When gaseous Ir(CO)(CNMe) (name: carbonyl(methyl isocyanide)iridium) is calculated with G0W0@ωB97X-D3(BJ)//ωB97X-D3(BJ) (remark: not checked against measurements), the ionization energy of occupied level 7, counted from the highest, degenerate levels grouped is 13.4 eV, the ionization energy of occupied level 8, counted from the highest, degenerate levels grouped is 13.4 eV, the ionization energy of occupied level 9, counted from the highest, degenerate levels grouped is 15.1 eV, the ionization energy of occupied level 10, counted from the highest, degenerate levels grouped is 16.3 eV, the ionization energy of occupied level 11, counted from the highest, degenerate levels grouped is 17.0 eV and the ionization energy of occupied level 12, counted from the highest, degenerate levels grouped is 18.4 eV.
When a substitutional C impurity at the O site complexed with a missing O atom in baddeleyite-type hafnia (O sites with 3 Hf ligands, mean bond length 2.08 Å, and 3 Hf ligands, mean bond length 2.08 Å, net spin moment 1 μB when the charge is +3 and 0 μB when it is +2, metastable geometry at charge +2) is calculated with DD-r2SCAN (remark: it has rearranged away from the named sites; one charge is never the lowest (negative U); such values missed their lab check), the Franck–Condon shift dFC in charge state +3, from the geometry of charge state +2 is 1.33 eV, the S (q = +3, from the q = +2 geometry) is 44, the effective phonon energy at charge +3, +3/+2 configuration coordinate is 26 meV, the Franck–Condon shift dFC in charge state +2, from the geometry of charge state +3 is 1.11 eV, the S (q = +2, from the q = +3 geometry) is 38 and the effective phonon energy at charge +2, +3/+2 configuration coordinate is 24 meV.
We ran optB88-vdW//rev-vdW-DF2 on the elementary step SiF4* → SiF3* + F* on the Si-terminated ZrSi2(021) surface, axes c < a < b (remark: not checked against measurements) and found that its ΔE of reaction with adsorbates at infinite separation is -0.81 eV.
We ran r2SCAN+rVV10 on the reaction H2O(g) + C2H5* → OH* + C2H6(g) (exchange with a surface group; the molecule's H atom bonds to the surface group's C atom, and the rest of the molecule stays on the surface) at a surface Al atom on AlN(0001) that is otherwise H-covered (H on three top atoms in four, a neighbouring Al bears H, 1.00 nm² cell) (remark: not checked against measurements; the surface rearranged as it relaxed) and found that its reactant adsorption energy (negative if bound) is -2.18 eV, its reaction energy from separated reactants to separated products is -1.63 eV, its ΔE_rxn from separated reactants to products still adsorbed on the surface is -2.37 eV and its desorption energy E_des of the gaseous product is 0.74 eV.
We ran rev-vdW-DF2 on the reaction AlH3(N(CH3)3)* → AlH2(N(CH3)3)* + H* on Rh(111) precovered with 1.3 hfac per nm² (1.57 nm² cell, hfac: hexafluoroacetylacetonate) (remark: this method missed its lab check on clean surfaces' barriers; the clean surface's value is doubtful; the clean surface's cell may differ in width) and found that its ETS(covered) − ETS(clean), both relative to the gas phase is -0.61 eV.
When HfF4* + SiH3* → HfF3* + SiH3F* on Si-terminated HfSi(210), indexed in the b < c < a setting is calculated with rev-vdW-DF2 (remark: this method missed its lab check), the activation energy relative to the separately adsorbed reactants is 0.95 eV.
We ran RPBE on interfacial Ru at coincident Mo(110)/w-AlN(000-1) (N-terminated) (0.84 nm² of interface per solute atom, surface cell ratio 6:5, relative rotation 19.5°, residual AlN strain 1.4% / -0.6%) (remark: not checked against measurements; an idealized interface, with no sites tried inside the AlN) and found that its segregation energy at the most stable site, relative to a substitutional site in bulk Mo (negative = favorable segregation) is -0.58 eV.
When the reaction Rh(CH2CHCH2)(CO)2* → Rh(CO)2* + CH2CHCH2* on Si-terminated MnP-type RhSi(011) (axes b < a < c) precovered with 7.6 CH3 per nm² (in-plane cell area 1.58 nm²) is calculated with harmonic transition-state theory on RPBE//rev-vdW-DF2 (remark: the saddle has no imaginary mode on a rigid slab; the layer rearranges into a higher form than its reference, and a lower one may exist; the search may have missed a lower arrangement of the layer; may be too fast, as any rise to the separated fragments isn't counted), the decadic logarithm of the reactive sticking coefficient at 300 °C in the absence of blocking by the layer is -31.4.